Calculated properties

Task: estimate the DFT-r2SCAN result for double perovskite InO$_6$OsSr$_2$.
Answer: Os–O nearest-neighbor distance 1.97 angstrom, In–O nearest-neighbor distance 2.14 angstrom and Sr–O nearest-neighbor distance 2.50 angstrom

Task: estimate the DFT-r2SCAN result for cubic Nd$_2$Ru$_2$O$_7$ (neodymium ruthenium oxide) (space group No. 227).
Answer: Ru–O nearest-neighbor distance 2.02 angstrom and Nd–O nearest-neighbor distance 2.25 angstrom

Task: estimate the DFT-r2SCAN result for trigonal YMgCuP$_2$ (yttrium magnesium copper phosphide) (space group No. 156).
Answer: Cu–P nearest-neighbor distance 2.40 angstrom, Mg–P nearest-neighbor distance 2.48 angstrom and Y–P nearest-neighbor distance 2.80 angstrom

Q: What does DFT-r2SCAN give for monoclinic Cu$_2$ScO$_4$ (copper scandium oxide) (space group No. 15)?
A: The Cu–O nearest-neighbor distance is 1.82 angstrom and the Sc–O nearest-neighbor distance is 2.20 angstrom.

Q: What does r²SCAN+rVV10 give for WMoSe2S2 (space group P-3m1)?
A: The W–S nearest-neighbor distance is 2.42 angstrom and the Mo–Se nearest-neighbor distance is 2.51 angstrom.

Q: What does r²SCAN+rVV10 give for monoclinic InS$_6$Sb$_3$ (space group No. 11)?
A: The In–S nearest-neighbor distance is 2.45 angstrom and the Sb–S nearest-neighbor distance is 2.47 angstrom.

Task: estimate the DFT-r2SCAN result for orthorhombic GeLiNbO$_5$ (space group No. 62).
Answer: Ge–O nearest-neighbor distance 1.74 angstrom, Nb–O nearest-neighbor distance 1.80 angstrom and Li–O nearest-neighbor distance 2.01 angstrom

Task: estimate the r²SCAN+U result for rhombohedral C$_4$CaNi$_3$O$_{12}$ (space group No. 155).
Answer: C–O nearest-neighbor distance 1.28 angstrom, Ni–O nearest-neighbor distance 2.02 angstrom and Ca–O nearest-neighbor distance 2.38 angstrom

Task: estimate the DFT-r2SCAN result for trigonal TlScMo$_2$O$_8$ (thallium scandium molybdenum oxide) (space group No. 164).
Answer: Mo–O nearest-neighbor distance 1.72 angstrom, Sc–O nearest-neighbor distance 2.09 angstrom and Tl–O nearest-neighbor distance 2.97 angstrom

Q: What does DFT-r2SCAN give for orthorhombic LaIrO$_3$ (lanthanum iridium oxide) (space group No. 62)?
A: The Ir–O nearest-neighbor distance is 2.07 angstrom and the La–O nearest-neighbor distance is 2.35 angstrom.

Q: What does DFT-r2SCAN give for rhombohedral Ba$_2$PrNbO$_6$ (barium praseodymium niobium oxide) (space group No. 148)?
A: The Nb–O nearest-neighbor distance is 2.00 angstrom, the Pr–O nearest-neighbor distance is 2.37 angstrom and the Ba–O nearest-neighbor distance is 2.72 angstrom.

Q: What does DFT-r2SCAN give for tetragonal Ag$_6$GeO$_8$Se (space group No. 141)?
A: The Se–O nearest-neighbor distance is 1.65 angstrom, the Ge–O nearest-neighbor distance is 1.76 angstrom and the Ag–O nearest-neighbor distance is 2.19 angstrom.

Q: What does r²SCAN+U give for Ca6Ni5O15 (space group P21)?
A: The Ni–O nearest-neighbor distance is 1.85 angstrom and the Ca–O nearest-neighbor distance is 2.28 angstrom.

Task: estimate the DFT-r2SCAN result for monoclinic B$_2$Ca$_2$O$_5$ (space group No. 14).
Answer: B–O nearest-neighbor distance 1.36 angstrom and Ca–O nearest-neighbor distance 2.29 angstrom

Task: estimate the DFT-r2SCAN result for tetragonal Na$_2$NbF$_6$ (sodium niobium fluoride) (space group No. 136).
Answer: Nb–F nearest-neighbor distance 1.94 angstrom and Na–F nearest-neighbor distance 2.23 angstrom

Q: What does DFT-r2SCAN give for tetragonal LiLuF$_4$ (lithium lutetium fluoride) (space group No. 88)?
A: The Li–F nearest-neighbor distance is 1.88 angstrom and the Lu–F nearest-neighbor distance is 2.20 angstrom.